Formula; Space group; System; Method; Remark; Result
triclinic Ga3In4PAs6; P1, No. 1; neutral As self-interstitial (As_i), 28-atom supercell; MS0; doubtful; "total spin moment per cell 0.223 Bohr magnetons; largest on-site spin moment 0.049 Bohr magnetons"
tetragonal AgH4WNS4; I-4, No. 82; As-on-N substitution (As_N), substitution level 1/4; r²SCAN+D3(BJ); -; "absorption edge at α = 10 μm⁻¹ 2.207 eV; R(589 nm) 29.09 %; n(589 nm) 3.335; k (589 nm) 0.149; n(193 nm) 1.840; k (193 nm) 1.228"
orthorhombic ordered Cd0.5Zn0.5Te(110) surface; Pmc21, No. 26; film thickness 7.7 Å; PET-MAD-S 1.6+D3(BJ) (machine-learned potential); -; specific surface energy 0.38 J/m²
Zr6VSb2; P-62m; -; DFT-PBEsol; -; "electronic DOS in a window of about ±0.4 eV centered on the Fermi energy 0.859 states/eV per atom; Voigt–Reuss–Hill shear modulus 51.39 GPa; Hill Young's modulus E_H 134.3 GPa; elastic stiffness constant C11 182.8 GPa; elastic stiffness constant C12 106.4 GPa; elastic stiffness constant C13 82.06 GPa"